formula; space group; case; theory; remark; result
rhombohedral PdIn; No. 166; -; DFT (LDA); -; "density of states within about 0.2 eV of the Fermi level 0.361 states/eV per atom; mean Fermi velocity 8.602 10⁵ m/s; energy relative to the P213 structure 146.0 meV/atom"
cubic Ag3SO4F; No. 215; -; rSCAN; -; formation energy -1.1 eV per atom
rhombohedral LiIrS2; No. 166; -; DFT-HSE06; -; calculated band gap 2.1 eV
orthorhombic TaNbN2; No. 25; -; WC; -; density of states within about 0.2 eV of the Fermi level 0.064 states/eV per atom
trigonal ScSnIO6; No. 149; -1.2% biaxial strain in the (0001) plane; DFT-PBEsol; -; "energy relative to the unstrained cell 2.990 meV/atom; mean in-plane stress, positive in tension -2.848 GPa"
NaLaHfO4; P4/nmm; -; DFT-r2SCAN; -; "density 6.459 g/cm³; mean distance to the nearest neighbour 2.107 Å; lattice constant a 3.900 Å; lattice constant c 13.67 Å; mean distance from the Hf site to its 5 nearest neighbours 2.011 Å"
tetragonal K4GaBr5; No. 79; -; DFT-HSE06; -; volume 36 Å³ per atom
wurtzite-kesterite Cu2ZnSiS4; -; +2.4% biaxial strain in the (100) plane, other dimensions held; DFT-r2SCAN; without LO-TO splitting; highest zone-center phonon 485 cm⁻¹
rhombohedral Pb4MgS5; No. 166; on the lattice of Pb4CdS5; DFT-PBEsol; -; calculated band gap 0.3 eV
rhombohedral CaBr2; No. 166; -; r2SCAN+D4; -; calculated band gap 5.0 eV
tetragonal Mg2ZnO3; No. 139; at 8 GPa; DFT-PBEsol; -; "lowest optical phonon at the zone centre (negative if imaginary) 167.3 cm⁻¹; mean lattice thermal conductivity at 300 K 27.26 W/(m K); lattice thermal conductivity across the c axis at 300 K 31.05 W/(m K); mean lattice thermal conductivity at 300 K with a single isotope of each element 28.49 W/(m K)"
tetragonal Bi3S3O2; No. 139; -; HSE06+D3(BJ); -; calculated band gap 0.7 eV
trigonal In5GaAs6; No. 157; -; PET-OMat-S (machine-learned potential); -; volume 29 Å³ per atom
hexagonal Hf4SiC2P; No. 187; -; DFT-r2SCAN; -; formation energy -1.1 eV per atom
rhombohedral Mg2Hg2Se3Te; No. 160; +2% biaxial strain in the (11-20) plane; DFT-HSE06; -; volume 30 Å³ per atom
trigonal TiNb2AlC2; No. 156; -; TM; doubtful: it includes the strain energy of another functional's geometry; formation energy -0.7 eV per atom
In3Al4P7; R3m; +2.4% uniaxial strain along [1-100]; PET-OMAD-S (machine-learned potential); -; volume 23 Å³ per atom
B19 MoRh; -; +2.4% uniaxial strain along [010]; PET-OMAD-S (machine-learned potential); without LO-TO splitting; highest zone-center phonon 214 cm⁻¹
monoclinic InAl7N5AsP2; No. 6; -; DFT-PBEsol; -; formation energy -0.7 eV per atom
SrCaBiI; R3m; -; DFT-PBEsol; doubtful; "mean electronic relative permittivity 7.720; long-wavelength refractive index (mean over directions) 2.779"
tetragonal Al2CO; No. 115; -; DFT (LDA); -; calculated band gap 0.9 eV
RbNaMgO2; C2/c; -; DFT (LDA); -; calculated band gap 2.6 eV
Hf2InB2; Cmmm; -; DFT-PBEsol; -; formation energy -0.7 eV per atom
Cu2SnTe3; Cm; -; MS2; -; density of states within about 0.4 eV of the Fermi level 0.184 states/eV per atom